crystal & case & functional & remark & result \\
\hline
amorphous InGaZnO$_4$ quenched at 3 K/ps & O atom (bonded to 1 In, 1 Ga and 1 Zn; 2.75 Å from the defect) at interstitial H (charge -1; as a hydroxyl; nearest metals Zn at 2.2 Å, In at 2.6 Å, Ga at 2.6 Å, In at 2.7 Å and In at 2.8 Å) & HSE06 on r²SCAN geometries & such values missed their lab check; a learned potential made the glass; metals trap two of the electrons, and in HSE06 such forms are almost never as stable as charge +1; includes a lasting rearrangement of the glass & quadrupole coupling C_Q of ¹⁷O 4.30 MHz \\
CH$_3$C(CH)(CH$_3$)NH$_2$* → CH$_3$C(C)(CH$_3$)NH$_2$* + H* on Ir(111) & - & r²SCAN+rVV10//rev-vdW-DF2 & not checked against measurements & reaction energy (each species adsorbed separately) -0.24 eV \\
polar Pca2₁ HfO$_2$ containing Mg on 6.25% of cation sites together with compensating O-site vacancies on 3.12% of O sites & stress-free, one quasi-random Hf30Mg2O62 cell, lowest unconstrained path found for polarization reversal in 32 formula units & DFT-PBEsol & not checked against measurements & switching barrier 35.7 meV per formula unit \\
aqueous conversion of [FeF2(H2O)4] (octahedral, quintet) to [FeF2(H2O)3] (square pyramidal, quintet) & balanced by liquid water & ωB97M-V/SMD//B3LYP-D4 with no outer waters & not checked against measurements & standard Gibbs energy change at 25 °C 2.8 kJ/mol \\
perovskite SrTiO$_3$:Y,Nb (1 Y_Ti + 1 Nb_Ti per 8 f.u.) & lowest arrangement found, stress-free, space group P1, pseudocubic axes a ≤ b ≤ c & r²SCAN+rVV10 & this method missed its lab check; the cell is polar, so this may be a frozen ferroelectric's response; omits the quantum motion that keeps real SrTiO3 non-polar & soft-mode frequency along a 159 cm-1; soft-mode frequency along b 201 cm-1; soft-mode frequency along c 218 cm-1; soft-mode share of the ionic permittivity along a 0.18; soft-mode share of the ionic permittivity along b 0.25; soft-mode share of the ionic permittivity along c 0.11 \\
amorphous In-Ga-Zn oxide (In:Ga:Zn = 2:1:2) & O atom (bonded to 2 In and 2 Ga at 1.95 to 2.31 Å), defect-free, quenched sample 1 & HSE06 on r²SCAN geometries & such values missed their lab check; a learned potential made the glass; the sign means little, as η is near 1 & quadrupole coupling C_Q of ¹⁷O 1.95 MHz \\
O_i defect in amorphous In-Ga oxide, cation ratio In:Ga = 1:5 & at a site where it rests at charge 0 as a peroxide ion, with O bonded to Ga at 1.91 Å, Ga at 2.04 Å, and O bonded to Ga at 2.08 Å, Ga at 2.21 Å, Fermi level at the conduction band minimum, against ½O2 & DD-PBE0 & a learned potential made the glass; not checked against measurements, and a related check on crystals missed; one site in one model; includes a lasting rearrangement of the glass & formation energy (charge 0) 0.69 eV; formation energy (charge -2) -2.74 eV \\
bare (100) surface of TiN & ordered monolayer of the carboxylic acid C11H5F17O2 (R-COOH → RCOO* + ½ H2, R = 1H,1H,2H,2H-perfluorodecyl), 3.74 molecules per nm², 2 per cell & optB88-vdW on rev-vdW-DF2 geometries & this kind of calculation missed its lab check; such changes were mostly too negative; noisy by about 0.05 eV & change in work function on coating 2.30 eV \\
gas-phase dissociative attachment (e + BH$_3$(NH$_3$) → H + BH$_2$(NH$_3$)⁻, anion made up of weakly associated fragments) & - & PBE0-D3(BJ)//ωB97X-D3(BJ) & not checked against measurements & thermochemical threshold energy at 0 K 2.78 eV \\
gas-phase reaction YCl3(C2H4) → YCl3 + C2H4 & - & ωB97M-V//PBE0-D3(BJ) & not checked against measurements & bond dissociation enthalpy at 298 K 76.3 kJ/mol; Gibbs energy of reaction at 298 K and 1 bar 40 kJ/mol; Gibbs energy of reaction at 500 K and 1 bar 13 kJ/mol; Gibbs energy of reaction at 700 K and 1 bar -14 kJ/mol \\
amorphous indium gallium zinc oxide with an atomic ratio of In:Ga:Zn = 3:1:2 & Ga atom (bonded to 4 O; 3.25 Å from the defect) at an O vacancy (charge +2; the missing O was bonded to 1 In, 1 Ga and 2 Zn; nearest metals Zn at 2.3 Å, In at 2.7 Å, Zn at 2.7 Å, Ga at 2.9 Å and Ga at 3.3 Å) & LAK on r²SCAN geometries & such values missed their lab check; a learned potential made the glass & quadrupole coupling C_Q of ⁷¹Ga 11.7 MHz \\
Al(CH$_3$)$_2$F adsorbate on Al$_3$Ta(110), Al-terminated & - & r²SCAN+rVV10//rev-vdW-DF2 & the same calculation in rev-vdW-DF2 missed its lab check & adsorption energy (negative if bound) -1.83 eV; formation energy (against Al(s), CH4(g), HF(g) and H2(g)) -1.82 eV \\
Hf(NEtMe)4 adsorbed on 4H-SiC(0001), with one H on each top Si atom & coverage 0.64 per nm², intact & HSE06-D3//r²SCAN+rVV10 & not checked against measurements & adsorption energy (negative if bound) -0.82 eV \\
the gas-phase dissociation ZrCl⁺ → Zr⁺ + Cl & - & ωB97M-V//ωB97X-D3(BJ) & not checked against measurements; an atom's spin-orbit lowering may be too small & dissociation energy at 0 K 4.67 eV \\
cyclic adsorbate cyclo[CH(CH$_2$CH$_3$)CH$_2$CH$_2$CH$_2$CH$_2$CH$_2$] on a Mo(110) slab & - & rev-vdW-DF2 & this method missed its lab check & adsorption energy (negative if bound) -0.82 eV; formation energy (against CH4(g) and H2(g)) 4.18 eV \\
parallel bilayer of GaS on H-MoTe2 in AbA BccB stacking & sites lettered from the bottom, anions in capitals, strained to a common lattice & rev-vdW-DF2 & not checked against measurements & calculated band gap 1.06 eV \\